Simulation summary

With DD-PBE0 on HSE06 geometries, we obtain for the Al<sub>Zr</sub>–Al<sub>Zr</sub> complex in monoclinic ZrO<sub>2</sub> (P2<sub>1</sub>/c, No. 14) (charge -1, spin 1/2, about C1 symmetry, nucleus: O with 1 Al at 1.96 Å and 2 Zr at 2.02 to 2.04 Å, 2.54 Å from the atom with the most spin) (remark: this charge is never the stable one) an isotropic ¹⁷O hyperfine constant A<sub>iso</sub> of -5.97 MHz, a ¹⁷O anisotropic HFCC A<sub>aniso</sub> (A∥ = A<sub>iso</sub> + 2A_aniso) of -6.08 MHz, a quadrupolar coupling constant χ of oxygen-17 of -0.69 MHz and a spin-up minus spin-down electron count in the atom's Voronoi cell of 0.033 electrons.
Calculations on an In atom (bonded to 6 O; 3.84 Å from the defect) at an O vacancy with one H 3.8 Å away (charge -1; as H on metal; the missing O was bonded to 1 Ga and 2 Zn; the metals nearest to the vacant site are In at 1.6 Å, In at 1.8 Å, Zn at 1.9 Å, Zn at 3.5 Å and In at 3.6 Å) in amorphous In-Ga-Zn oxide (In:Ga:Zn = 5:1:3) with r²SCAN (remark: such values missed their lab check, which had only other elements; a learned potential made the glass; it may ionize in a larger cell; metals trap two of the electrons, and in HSE06 such forms are almost never as stable as charge +1) yield an indium-115 quadrupolar coupling C_Q of -203 MHz and a quadrupolar asymmetry of 0.42.